| Crystal | Symmetry | Case | Functional | Mean isomer shift δ with respect to metallic iridium [mm/s] |
|---|---|---|---|---|
| HoIrIn | #189 | 193Ir Mössbauer spectrum | r2SCAN meta-GGA | 1.09 |